Calculated properties

compound & case & theory & remark & result \\
\hline
the reaction CHCH(O)CHC* → CCHCH(C)O* + H* on Ru(0001) & - & RPBE//rev-vdW-DF2 & not checked against measurements & reaction energy with each species adsorbed separately -0.21 eV \\
CH$_{2}$NH$_{2}$(a) → CHNH$_{2}$(a) + H(a) on the Mo(110) facet & - & rev-vdW-DF2 & not checked against measurements & reaction energy with each species adsorbed separately -0.35 eV \\
CH$_{3}$CH$_{2}$OH(a) → CH$_{3}$CHOH(a) + H(a) on the Ir(111) facet & - & r²SCAN+rVV10//rev-vdW-DF2 & not checked against measurements & reaction energy with each species adsorbed separately -0.35 eV \\
HCO* → CH* + O* on N/Ti-terminated TiN(100) & - & RPBE//rev-vdW-DF2 & not checked against measurements & reaction energy with each species adsorbed separately -0.22 eV \\
breakdown of Al(CH$_{3}$)$_{2}$ already adsorbed on Al/Sc-terminated Al$_{3}$Sc(111) into Al(CH$_{3}$)* and CH$_{3}$* & - & optB88-vdW//rev-vdW-DF2 & this method puts whole depositions too far uphill & reaction energy with each species adsorbed separately 0.08 eV \\
SiHI$_{2}$* → SiI$_{2}$* + H* on Ni/Si-terminated NiSi(111) & - & optB88-vdW//rev-vdW-DF2 & not checked against measurements; the surface itself rearranges; a bond is so stretched that an adsorbate may be little more than its pieces & reaction energy with each species adsorbed separately -0.60 eV \\
dissociation of adsorbed SiN into adsorbed N and adsorbed Si on the Si-terminated CoSi$_{2}$(111) surface & - & optB88-vdW//rev-vdW-DF2 & not checked against measurements; the surface itself rearranges & reaction energy with each species adsorbed separately 0.95 eV \\
amorphous SiO2 with 4.1 OH per nm² & reaction Ru(C6H6)(chd) → Ru(C6H6)* + chd (Ru(C6H6)(chd) = (benzene)(1,3-cyclohexadiene)ruthenium) at a full inhibitor layer of bis(dimethylamino)dimethylsilane (bound by SiMe2(NMe2)2 + H* → SiC4H12N* + C2H7N; 2.1 per nm²), less one molecule per cell,, 1.45 nm² cell & HSE06-D3(BJ)//r²SCAN+rVV10 & not checked against measurements; one patch of a glass that a learned potential made; other bonds change too; the reference layer relaxed to a lower form; the slab has a lower form & reaction energy from the separated reactants to the separated products 1.45 eV \\
amorphous HfO2 with 6.7 F per nm² & reaction SiMe3(NMe2) → SiMe3* + NMe2* (SiMe3(NMe2) = (dimethylamino)trimethylsilane), 1.19 nm² cell & ωB97M-V//r²SCAN+rVV10 & not checked against measurements; one patch of a glass that a learned potential made; the slab has a lower form & ΔE, separated reactants → adsorbed products -1.27 eV \\
hydrogenated a-Si containing 10 atomic percent hydrogen (represented by H$_{12}$Si$_{108}$) & reaction Si-Si + NH3 → Si-NH2 + H-Si of one molecule with one Si-Si bond, one typical bond, r = 2.36 Å, CN = 4 for the attacked Si and 4 for the leaving Si, all neighbors Si, leaving-atom angles to the bond 88°/102°/111° & r²SCAN+rVV10 & this method missed its lab check on reaction energies; a learned potential made the glass; other bonds change too; some cells of the glass have a lower form; the search may have missed a lower form & ΔE$_{rxn}$ (vs. free molecule + empty glass, negative = favourable) 2.20 eV \\
bare W(110) & reaction Mo(CO)6 → Mo(CO)5* + CO* at a full inhibitor layer of trichloro(propyl)silane (bound by Si(nPr)Cl3 → SiC3H7* + 3 Cl*; 1.3 per nm²), less one molecule per cell,, 1.48 nm² cell & r²SCAN+rVV10 & not checked against measurements & ΔE, separated reactants → adsorbed products -6.02 eV \\
dissociation of adsorbed CH$_{3}$CNCH$_{3}$ into adsorbed CH$_{3}$NCCH$_{2}$ and an adsorbed H atom on Si-terminated IrSi(011) (axes b < a < c) & - & rev-vdW-DF2 & not checked against measurements & reaction energy with each species adsorbed separately 0.34 eV \\
the reaction SiClI* → SiCl* + I* on Si-terminated TiSi(210) (axes b < c < a) & - & optB88-vdW//rev-vdW-DF2 & not checked against measurements & reaction energy with each species adsorbed separately 0.08 eV \\
amorphous Al$_{2}$O$_{3}$ surface bearing 7.2 OH groups per nm² & reaction OH* + BuPO3H2 → O2P(OH)Bu* + H2O (BuPO3H2 = butylphosphonic acid), 1.11 nm² supercell & HSE06-D3(BJ)//r²SCAN+rVV10 & not checked against measurements; one patch of a glass that a learned potential made; the path is probably at a poor site; the slab has a lower form & reaction energy from the separated reactants to the separated products, with the surface annealed -1.30 eV \\
transformation of surface-bound Ta(NH$_{2}$)F$_{3}$ into surface-bound Ta(HF)(NH)F$_{2}$ on the nitrogen-terminated (10$\bar{1}$1) face of epsilon-TaN & - & rev-vdW-DF2 & this method puts whole depositions too far uphill & reaction energy with each species adsorbed separately 1.39 eV \\
elementary step TiI4* + AlCl2* → AlCl2I* + TiI3* on the Al-terminated (110) surface of γ-TiAl & - & RPBE//rev-vdW-DF2 & this method puts whole depositions too far uphill; may include the slab's own magnetism; an adsorbed state has a lower form, perhaps behind a barrier & reaction energy with each species adsorbed separately -1.05 eV \\